formula, space group, case, method, remark, result
"free-standing HfO2 slab (parent phase: antipolar orthorhombic Pbca, orientation: (210), cation layers: 8)", -, "indexed on a 10.0 × 5.2 × 5.0 Å cell, bare", one-shot HSE06 on r²SCAN+rVV10 orbitals and geometries, not checked against measurements; the k-mesh can miss a band edge, energy from the valence band maximum to the vacuum level (average of both surfaces) 6.67 eV; E_ea averaged over the two sides 1.42 eV; calculated bandgap energy (counting any surface states) 5.2 eV
pristine (100) surface of TiC, -, "reaction MoCl5 → MoCl4* + Cl*, 1.21 nm² cell, gas at 10 Pa", transition-state theory on r²SCAN+rVV10, this method missed its lab check on sticking probabilities, "Arrhenius activation energy E_a with the adsorbed state as initial state, T = 250 °C 1.05 eV; log10 of the pre-exponential factor for the reaction from the adsorbed state in s⁻¹ at 250 °C 13.0; log10 of the rate constant from the adsorbed state in s⁻¹ at 250 °C 2.9; log10 of the rate constant of the reverse reaction in s⁻¹ at 250 °C -0.1; log10 of the site-normalized forward reaction rate in s⁻¹ at 250 °C, treating the reaction as irreversible 2.9"
"Ti(CH3)Cl adsorbed on the silicon-terminated (021) face of the C49 polymorph of TiSi2 (a axis shortest, b axis longest)", -, -, RPBE//rev-vdW-DF2, the same calculation in rev-vdW-DF2 missed its lab check, "formation energy taking Ti(s), CH4(g), HCl(g) and H2(g) as the reference states -1.41 eV"
clean (0001)-oriented α-Al2O3 slab, -, "ligand transfer O* + COCl2 → O-COCl* + Cl*, which hands Cl to a top Al atom (originally bonded to 3 O), 1.37 nm² cell", r²SCAN+rVV10, -, ZPE correction to the activation energy from the adsorbed state -0.04 eV; change in zero-point energy from the separated reactants to the transition state 0.00 eV; ΔZPE of adsorption before reaction 0.04 eV; difference in zero-point vibrational energy between the product and the separated reactants 0.04 eV
CdMe2 adsorbed on bare Cu(111), -, "coverage 1.14 per nm², intact", vdW-DF2, "the same calculation in r2SCAN+rVV10 missed its lab check; at best metastable, as a reacted form is lower in r2SCAN+rVV10", "adsorption energy, defined as E(adsorbate/surface) − E(surface) − E(free adsorbate) -0.40 eV"
S + I dissociation channel of the isolated SI molecule, -, -, r²SCAN-D4//ωB97X-D3(BJ), not checked against measurements, energy required to break the bond at T = 0 K 2.37 eV
amorphous InGaZnO4 (cooled at 270 K/ps), -, "Ga atom (bonded to 4 O at 1.81 to 1.86 Å), defect-free, quenched sample 8", HSE06 on r²SCAN geometries, such values missed their lab check; a learned potential made the glass, ⁷¹Ga quadrupole coupling C_Q (eQV_zz/h) -13.8 MHz
5-layer stack of WSe2 in AbA CaC AbA CaC AcA stacking, -, "sites lettered from the bottom, anions in capitals", HSE06 on r²SCAN+rVV10 geometries, not checked against measurements, mean on-site electrostatic potential of layer 2 with respect to that of layer 1 (layers labeled from the bottom) 51.0 mV; mean on-site electrostatic potential of layer 3 with respect to that of layer 2 (layers labeled from the bottom) -43.5 mV; mean on-site electrostatic potential of layer 4 with respect to that of layer 3 (layers labeled from the bottom) 43.9 mV; mean on-site electrostatic potential of layer 5 with respect to that of layer 4 (layers labeled from the bottom) -7.2 mV
silicon-rich amorphous SiN:H network in which H makes up 13% of the atoms (Si52N56H16 cell), -, "reaction Si-Si + HF → Si-F + H-Si of one molecule with one Si-Si bond, at one 2.33 Å bond picked as typical, with the attacked Si bonded to 3 N and 1 Si, and the leaving Si to 2 N and 2 Si at angles of 102°, 111° and 134° to the bond", PBE0-D3(BJ) on r²SCAN+rVV10 geometries, the same calculation in r2SCAN+rVV10 missed its lab check on reaction energies; the glass is a bond-switching model, "reaction energy ΔE referenced to the isolated molecule and the bare glass, negative if favorable -1.01 eV"
gas-phase dissociative ionization e⁻ + n-C3F7 → C2F4 + CF3⁺ + 2 e⁻, -, parent molecule: heptafluoropropyl radical, PBE0-D3(BJ)//ωB97X-D3(BJ), not checked against measurements, thermodynamic threshold (T = 0 K) 10.80 eV
Al(CH3)3Cl adsorbed on Rh(111), -, -, r²SCAN+rVV10//rev-vdW-DF2, "the same calculation in rev-vdW-DF2 missed its lab check; a pose with a barely broken bond is lower; some starts fell apart, so it may be short-lived; the slab's lower magnetic state isn't used", "formation energy taking Al(s), CH4(g), HCl(g) and H2(g) as the reference states -0.45 eV"
clean W(110), -, "reaction [C4H7O]* + Mo(PhEt)2 → [C4H7O]Mo(PhEt)* + PhEt (Mo(PhEt)2 = bis(ethylbenzene)molybdenum) at a full inhibitor layer of butanal (bound by butanal → C4H7O* + ½ H2; 4.0 per nm²), 1.48 nm² cell, gas at 10 Pa", transition-state theory on optB88-vdW//r²SCAN+rVV10, "not checked against measurements; a structure isn't fully relaxed; from a constrained structure, not a true saddle; the separated products may be too high; with estimated vibrations", "log10(r_net / s⁻¹) per site at 150 °C, competing reactions neglected -13.5; log10(r_net / s⁻¹) per site at 250 °C, competing reactions neglected -11.4; log10(r_net / s⁻¹) per site at 350 °C, competing reactions neglected -10.0"
"TiO2 (anatase, (101) surface, no adsorbates)", -, "ordered monolayer of the carboxylic acid C13H26O2 (R-COOH → RCOO* + H*, R = dodecyl, H* on a surface anion)", r²SCAN+rVV10 on rev-vdW-DF2 geometries, this kind of calculation missed its lab check, "packing density with the lowest energy per molecule among 2.58, 3.45 and 5.17 2.58 molecules/nm²"
polar orthorhombic (Pca21) HfO2 with B on 12.5% of the cation sites and compensating vacancies on 3.12% of the O sites, -, "stress-free, one quasi-random Hf28B4O62 cell, uniform polarization reversal with oxygen crossing the cation planes, through Pbcm", HSE06 on r²SCAN+rVV10 geometries, -, calculated bandgap energy (at the transition state) 5.2 eV
amorphous In-Ga-Zn-O (In:Ga:Zn = 1:1:2), -, "O atom (bonded to 4 Zn; 2.50 Å from the defect) at an O vacancy (charge +2; the missing O was bonded to 1 In and 3 Zn; nearest metals In at 2.1 Å, Zn at 2.3 Å, Zn at 2.5 Å, Zn at 2.8 Å and Ga at 3.4 Å)", HSE06 on r²SCAN geometries, such values missed their lab check; a learned potential made the glass, ¹⁷O NMR quadrupolar coupling parameter C_Q 1.90 MHz
Ru, "P63/mmc, no. 194", "freestanding 0.27-nm-thick (11-20)-oriented thin film, 2 atomic layers, 300 K, current along [1-100]", PBEsol + non-self-consistent spin-orbit coupling on rescaled r²SCAN geometries, not checked against measurements; functionals differ widely on its moments, ballistic conductance per unit width at E − E_F = -0.2 eV 4.92 G₀/nm; ballistic conductance per unit width at E − E_F = -0.1 eV 4.95 G₀/nm; ballistic conductance per unit width at E − E_F = +0.1 eV 3.27 G₀/nm; ballistic conductance per unit width at E − E_F = +0.2 eV 2.54 G₀/nm
a regular Al-O bond near the interface of amorphous ZrO2 on amorphous Al2O3, -, "1.0 Å into the amorphous Al2O3 from interface 1, total charge 0, reaction: among the atoms of Al-O + HF, a step that breaks Zr-F, Zr-F, O-Al, O-H and Al-O and forms O-H, Al-F and Al-F", r²SCAN, one path at one site in one model; a more direct path may be much lower; an end point may not be fully relaxed; not checked against measurements, "E_TS − E(site⁰) − E(HF, gas) 1.10 eV"
gaseous InMe2(NCO), -, name: (isocyanato)dimethylindium, ωB97M-V without VV10//ωB97X-D3(BJ), not checked against measurements, isotropic static electronic polarizability 12.2 Å3
wurtzite CdS, P63mc, interstitial Al, DD-RSH-CAM, a lower state may be missing; the guest may have taken a host atom's site; a charge may not be stable; this method missed its lab check, (3+/2+) charge transition level above the VBM 2.07 eV; (3+/2+) charge transition level below the CBM 0.74 eV; (2+/+) charge transition level above the VBM 2.25 eV; (2+/+) charge transition level below the CBM 0.56 eV
monoclinic ZrO2, "P21/c, no. 14", "point defect S_{O}, on the O site with 3 Zr neighbours at a mean 2.09 Å, net spin 0 μB at charge +2 and 1 μB at charge +1", HISS, "it has rearranged away from the named sites; a lower electronic state was found; one charge is never the lowest (negative U); the host also self-traps holes; such barriers missed their lab check, and real ones can be far lower", "E_b,p (classical, CC diagram, q = +1 before capture) 0.05 eV; Marcus activation energy for hole capture by the defect in charge state +1 0.08 eV"
RuSi, "Pm-3m, no. 221", -, r²SCAN, not checked against measurements, bulk ballistic conductance per unit area along [110] at 300 K 0.431 ×10¹⁵ S/m²
amorphous SiO2 with 4.1 OH per nm², -, "reaction [C7H17NO2Si]H* + HfCl4 → [C7H17NO2Si]HfCl3* + HCl at a full inhibitor layer of (3-aminopropyl)triethoxysilane (bound by APTES + H* → SiC7H18NO2* + C2H6O; 1.4 per nm²), less one molecule per cell,, 1.45 nm² cell", HSE06-D3(BJ)//r²SCAN+rVV10, not checked against measurements; one patch of a glass that a learned potential made; the slab has a lower form, "reaction energy from the separated reactants to the adsorbed products 0.53 eV; overall reaction energy, separated reactants to separated products 0.53 eV"
gaseous HfF2Cl2, -, name: dichlorodifluorohafnium, binary-encounter-Bethe (BEB) theory on Hartree-Fock orbitals with an ωB97M-V threshold, not checked against measurements; Hartree-Fock's electronic state may differ from DFT's, peak value of the total electron ionisation cross-section Q_ion 10.6 Å²; energy of the electron-impact ionisation cross-section maximum 86 eV
diamond cubic Si, "Fd-3m, no. 227", "point defect Fe_{i}, charge +1, 3 unpaired electrons, no free-carrier scattering, 1e20 defects/cm³", r²SCAN + T-matrix and Boltzmann transport, "this method missed its lab check on dopants that give free carriers; leaves out scattering by the defect's spin or reorientation; rough, as its electronic state depends on the k-points", drop in κ_lat at T = 300 K 48 %; added lattice thermal resistivity Δ(1/κ_L) at 300 K 5.7 m K/kW